r2SCAN+rVV10 run on CoLiSe₂ (space group I4̄2d, no. 122) finished: crystal density = 4.30 g/cm^3, cohesive energy (E_coh) = 3.57 eV atom⁻¹, electronic DOS g(E_F) = 0.727 per eV per atom
r2SCAN+rVV10 run on PtPoO₄ (space group P2₁/c, no. 14) finished: crystal density = 10.29 g/cm^3, energy relative to the most stable decomposition products = 27 meV atom⁻¹, cohesive energy (E_coh) = 4.22 eV atom⁻¹
DFT-r2SCAN run on tetragonal NbLaO₄ finished: crystal density = 5.78 g/cm^3, energy relative to the most stable decomposition products = -83 meV atom⁻¹, cohesive energy (E_coh) = 7.05 eV atom⁻¹ [experiment: NbLaO4 (monoclinic, C2/c): density = 5.906 g/cm³ (powder, X-ray density, XRD unit cell)]
DFT-r2SCAN run on Pt₂YLu₂ (space group P2₁/m, no. 11) finished: crystal density = 11.31 g/cm^3, cohesive energy (E_coh) = 5.95 eV atom⁻¹, electronic DOS g(E_F) = 0.661 per eV per atom
r2SCAN+rVV10 run on PdClF (space group Pc, no. 7) finished: crystal density = 5.22 g/cm^3, energy relative to the most stable decomposition products = 44 meV atom⁻¹, cohesive energy (E_coh) = 3.24 eV atom⁻¹
r2SCAN+rVV10 run on γ′-PtFe₃N finished: crystal density = 11.09 g/cm^3, energy relative to the most stable decomposition products = -25 meV atom⁻¹, cohesive energy (E_coh) = 5.38 eV atom⁻¹, electronic DOS g(E_F) = 0.65 per eV per atom
DFT-r2SCAN run on Ra₂N₄C (space group C2/m, no. 12) finished: crystal density = 5.83 g/cm^3, energy relative to the most stable decomposition products = 21 meV atom⁻¹, cohesive energy (E_coh) = 4.93 eV atom⁻¹, electronic DOS g(E_F) = 0.20 per eV per atom
r2SCAN+rVV10 run on Sr₂Rb₂Te₃ (space group I2₁3, no. 199) finished: crystal density = 4.58 g/cm^3, energy relative to the most stable decomposition products = 71 meV atom⁻¹, cohesive energy (E_coh) = 3.47 eV atom⁻¹